Compound & Symmetry & Case & Theory & Result \\
\hline
SnGe & F222 & -1.2% biaxial strain in the (100) plane & PET-MAD-S 1.6 (machine-learned potential) & V/N 22.9 Å3/atom \\
MoWN$_2$ & P3m1 & +1% biaxial strain in the (10-10) plane & PET-MAD-S 1.6 (machine-learned potential) & strain energy 3.283 meV atom⁻¹; avg. in-plane stress (+ = tension) 4.620 GPa \\
TiZrSr$_2$O$_6$ & P4/mmm & P4/mmm order with 33% unlike pairs & PET-OMat-S+D3(BJ) (machine-learned potential) & V/N 13.2 Å3/atom \\
FeBiSc$_2$O$_6$ & Cm & -1% biaxial strain in the (001) plane & DFT-PBE & net magnetization 0.50 μB per atom \\